formula	system	theory	remark	result
InAlP2 (P-4m2) with C on 12.5% of the Al sites (1.4×10²¹ cm⁻³)	ordered alloy, periodic array of neutral dopants, at the undoped r2SCAN lattice, site symmetry m, no spin-orbit coupling	LAK on r²SCAN geometries	not checked against measurements; another form is close in energy, and other methods may prefer it; the valence band edge is ill-defined	calculated mean energy of the lowest minority-spin impurity band in the gap (above the valence band edge) 0.09 eV; calculated bottom of the lowest minority-spin impurity band in the gap (above the valence band edge) -0.14 eV; calculated top of the lowest minority-spin impurity band in the gap (above the valence band edge) 0.38 eV; filling of the lowest minority-spin impurity band in the gap 100 %; share on C of the lowest minority-spin impurity band in the gap 1 %; share on C's neighbors of the lowest minority-spin impurity band in the gap 48 %
cubic BN (F-43m) with a 3.12% Cd fraction on the B sublattice (2.7×10²¹ cm⁻³)	periodic neutral impurities, r2SCAN lattice of the undoped host, spin-orbit coupling neglected	HSE06 on r²SCAN geometries	not checked against measurements; the valence band edge is ill-defined	calculated mean energy of the lowest minority-spin impurity band in the gap (above the valence band edge) 0.51 eV; calculated bottom of the lowest minority-spin impurity band in the gap (above the valence band edge) 0.28 eV; calculated top of the lowest minority-spin impurity band in the gap (above the valence band edge) 1.10 eV; filling of the lowest minority-spin impurity band in the gap 96 %; share on Cd of the lowest minority-spin impurity band in the gap 24 %; share on Cd's neighbors of the lowest minority-spin impurity band in the gap 47 %
4H-SiC (P63mc) with Be on 2.78% of the C sites (1.3×10²¹ cm⁻³)	periodic array of neutral dopants, site beside 4 Si (quasi-cubic), at the undoped r2SCAN lattice, site symmetry 3m, no spin-orbit coupling	HSE06 on r²SCAN geometries	not checked against measurements; another form is close in energy, and other methods may prefer it; the valence band edge is ill-defined	calculated mean energy of the lowest minority-spin impurity band in the gap (above the valence band edge) 1.16 eV; calculated bottom of the lowest minority-spin impurity band in the gap (above the valence band edge) 1.08 eV; calculated top of the lowest minority-spin impurity band in the gap (above the valence band edge) 1.46 eV; filling of the lowest minority-spin impurity band in the gap 87 %; share on Be of the lowest minority-spin impurity band in the gap 28 %; share on Be's neighbors of the lowest minority-spin impurity band in the gap 35 %